Calculated properties

Formula; Space group; Case; Theory; Remark; Result; lab value
tetragonal BaCaSn2O6; P4/mmm; -; PBE; -; "shear modulus (Hill average) 81.03 GPa; Young's modulus (Hill average) 203.8 GPa; elastic constant C11 261.8 GPa; elastic constant C12 83.83 GPa; elastic constant C13 75.13 GPa"; -
hexagonal GdCuSb; P63/mmc; -; PET-OMat-S (machine-learned potential); -; "shear modulus (Hill average) 44.85 GPa; Young's modulus (Hill average) 110.8 GPa; Poisson's ratio (Hill average) 0.235; longitudinal speed of sound in a polycrystal 3.934 km/s; transverse speed of sound in a polycrystal 2.315 km/s; elastic Debye temperature 269.9 K"; -
NbTiS4; Pmn21; -; MACE-MPA-0 (machine-learned potential); doubtful: it relaxed to a cell whose proportions differ from the given one's by over 8%; "shear modulus (Hill average) 33.66 GPa; Young's modulus (Hill average) 87.31 GPa; Poisson's ratio (Hill average) 0.297; longitudinal speed of sound in a polycrystal 5.605 km/s; transverse speed of sound in a polycrystal 3.012 km/s; elastic Debye temperature 368.4 K"; -
cubic LaPb3; Pm-3m; -; PET-OMAD-S (machine-learned potential); -; "shear modulus (Hill average) 8.71 GPa; Young's modulus (Hill average) 24.53 GPa; elastic constant C11 47.96 GPa; elastic constant C12 42.83 GPa; elastic constant C44 18.48 GPa; Poisson's ratio (Hill average) 0.408"; -
orthorhombic In2AlN3; Immm; -; PBEsol; -; "shear modulus (Hill average) 119.2 GPa; Young's modulus (Hill average) 298.0 GPa; Poisson's ratio (Hill average) 0.250; longitudinal speed of sound in a polycrystal 6.972 km/s; transverse speed of sound in a polycrystal 4.026 km/s"; -
wurtzite InSb; P63mc; started as Cmc21; PBE; -; "shear modulus (Hill average) 18.69 GPa; Young's modulus (Hill average) 47.93 GPa; elastic constant C11 63.85 GPa; elastic constant C12 26.61 GPa; elastic constant C13 18.51 GPa; elastic constant C33 75.01 GPa"; InSb (zincblende, F-43m): shear modulus 24.2 GPa (isotropic polycrystal average), Young's modulus 61.9 GPa (isotropic polycrystal average)
orthorhombic Ti4CN3; Pmmm; -; PET-MAD-S 1.6 (machine-learned potential); -; "shear modulus (Hill average) 164.3 GPa; Young's modulus (Hill average) 404.9 GPa; Poisson's ratio (Hill average) 0.232; longitudinal speed of sound in a polycrystal 9.480 km/s; transverse speed of sound in a polycrystal 5.599 km/s; elastic Debye temperature 865.3 K"; -
tetragonal NaMgBi; P4/nmm; -; PBEsol+D3(BJ)-ATM; -; "shear modulus (Hill average) 14.82 GPa; Young's modulus (Hill average) 38.05 GPa; elastic constant C11 66.49 GPa; elastic constant C12 7.92 GPa; elastic constant C13 15.49 GPa"; -